First-principles data

Compound & Space group & Case & Theory & Remark & Electron effective mass [m₀] \\
\hline
Li6PO5I & F-43m & +3% biaxial strain in the (001) plane, other dimensions held & DFT-HSE06 & - & 0.50 \\
monoclinic ordered Hf$_{0.5}$Zr$_{0.5}$Mo$_{2}$O$_{8}$ & C2/m & uniaxial [100] strain of +3%, laterally clamped & DFT-PBEsol & doubtful & 0.91 \\
monoclinic Cd$_{3}$AsCl$_{2}$Br & Pm & - & DFT-PBEsol & - & 0.15 \\
triclinic AlPS$_{2}$Se$_{2}$ & P1 & - & DFT-PBEsol & - & 0.64 \\
tetragonal ordered Sr$_{0.5}$Ca$_{0.5}$ZrO$_{3}$ & I$\bar{4}$2m & - & r²SCAN+rVV10 & - & 0.88 \\
triclinic ordered Mg$_{0.2}$Cd$_{0.4}$Zn$_{0.4}$O & P1 & - & DFT-PBEsol & doubtful: it relaxed to a cell whose proportions differ from the given one's by over 8% & 0.12 \\
monoclinic Sc$_{2}$Bi$_{2}$Sb$_{2}$Te$_{9}$ & Cm & under 1 GPa & rev-vdW-DF2 & - & 0.89 \\
triclinic C$_{5}$H$_{3}$BrN$_{2}$O$_{2}$ & P1 & under 4 GPa & vdW-DF-cx & - & 1.70 \\
triclinic C$_{28}$H$_{30}$O$_{2}$S$_{2}$ & P$\bar{1}$ & under 4 GPa & SCC-DFTB+LJ (tight binding) & doubtful & 8.20 \\
C2N4O4S3 & C2/c & at 3 GPa & optB88-vdW & - & 2.78 \\
tetragonal Ba$_{2}$La$_{2}$O$_{5}$ & P4/mmm & in the Ba$_{2}$Y$_{2}$O$_{5}$ lattice & DFT-HSE06 & - & 0.65 \\
trigonal BiSbSe$_{2}$Te & P3m1 & - & r²SCAN+D3(BJ) & - & 0.19 \\
monoclinic Rb$_{2}$InGaAs$_{2}$O & Cm & - & GLLB-SC & - & 0.32 \\
X2-yttrium monosilicate & C2/c & (001) biaxial strain, ε = -2% & DFT-PBEsol & - & 0.56 \\
monoclinic PbZrSi$_{2}$O$_{7}$ & C2 & - & DFT-PBEsol & - & 1.13 \\
orthorhombic K$_{2}$LiAgBr$_{2}$Cl$_{2}$ & Pmm2 & - & DFT-PBEsol & - & 0.38 \\